First-principles data

According to PET-OMat-S (machine-learned potential), RbKTe (space group P4/nmm) has a stiffness matrix element C44 of 5.74 GPa, a ν_VRH of 0.285, a v_L (polycrystal) of 2.548 km/s, an isotropic aggregate V_S of 1.397 km/s and a θ_D from elastic constants of 129.6 K.
At the PET-OMat-S (machine-learned potential) level, PtZrY (space group P4/nmm, No. 129) shows a stiffness matrix element C44 of 19.85 GPa, a ν_VRH of 0.372, a v_L (polycrystal) of 3.693 km/s, an isotropic aggregate V_S of 1.666 km/s and a θ_D from elastic constants of 192.8 K.
At the PBEsol level, RbKCd2As2 (space group P-3m1) shows a stiffness matrix element C44 of 12.60 GPa, a ν_VRH of 0.240, a v_L (polycrystal) of 3.393 km/s, an isotropic aggregate V_S of 1.984 km/s and a θ_D from elastic constants of 209.8 K.
At the PET-MAD-S 1.6 (machine-learned potential) level, InLaTe2 (space group R3m, No. 160) shows a stiffness matrix element C44 of 11.80 GPa, a ν_VRH of 0.285, a v_L (polycrystal) of 2.747 km/s, an isotropic aggregate V_S of 1.507 km/s and a θ_D from elastic constants of 148.3 K.
According to PET-OMat-S (machine-learned potential), GaMgTlCl6 (space group P312, No. 149) has a stiffness matrix element C44 of 6.85 GPa, a ν_VRH of 0.313, a v_L (polycrystal) of 3.082 km/s, an isotropic aggregate V_S of 1.607 km/s and a θ_D from elastic constants of 174.7 K.
At the PET-MAD-S 1.6 (machine-learned potential) level, Ca2Sn2SbP (space group P4mm) shows a stiffness matrix element C44 of 17.01 GPa, a ν_VRH of 0.267, a v_L (polycrystal) of 3.977 km/s, an isotropic aggregate V_S of 2.243 km/s and a θ_D from elastic constants of 243.0 K.
At the MACE-MPA-0 (machine-learned potential) level, InPdTiZr (space group P4mm, No. 99) shows a stiffness matrix element C44 of 55.33 GPa, a ν_VRH of 0.358, a v_L (polycrystal) of 4.359 km/s, an isotropic aggregate V_S of 2.048 km/s and a θ_D from elastic constants of 257.6 K.
According to PET-OMAD-S (machine-learned potential), AlLi2O2F (space group P-3m1, No. 164) has a stiffness matrix element C44 of 55.41 GPa, a ν_VRH of 0.202, a v_L (polycrystal) of 8.696 km/s, an isotropic aggregate V_S of 5.317 km/s and a θ_D from elastic constants of 873.4 K.
According to PET-OMAD-S (machine-learned potential), Y2CSe (space group P63/mmc, No. 194) has a stiffness matrix element C44 of 73.93 GPa, a ν_VRH of 0.222, a v_L (polycrystal) of 5.806 km/s, an isotropic aggregate V_S of 3.471 km/s and a θ_D from elastic constants of 423.9 K.
At the PET-MAD-S 1.6 (machine-learned potential) level, ordered Mg0.5Cd0.5SiP2 (space group I-4, No. 82) shows a stiffness matrix element C44 of 53.30 GPa, a ν_VRH of 0.284, a v_L (polycrystal) of 6.373 km/s, an isotropic aggregate V_S of 3.503 km/s and a θ_D from elastic constants of 420.7 K.
According to PET-OMat-S (machine-learned potential), Au6PdLi (space group I4/mmm, No. 139) has a stiffness matrix element C44 of 28.42 GPa, a ν_VRH of 0.420, a v_L (polycrystal) of 3.023 km/s, an isotropic aggregate V_S of 1.124 km/s and a θ_D from elastic constants of 147.6 K.
According to PBEsol, Y2AgSi (space group Fm-3m) has a stiffness matrix element C44 of 43.76 GPa, a ν_VRH of 0.325, a v_L (polycrystal) of 4.586 km/s, an isotropic aggregate V_S of 2.338 km/s and a θ_D from elastic constants of 279.1 K.